First-principles data

In0.1875Al0.8125As0.5625Sb0.4375–In0.875Al0.125P0.75Sb0.25 heterointerface, coherently strained to (001)-oriented InAs; HSE06+SOC; CBO (second layer relative to the first layer): -0.566 eV; VBO (first layer relative to the second layer): -0.0197 eV; computed Eg(first layer): 1.39 eV; computed Eg(second layer): 0.801 eV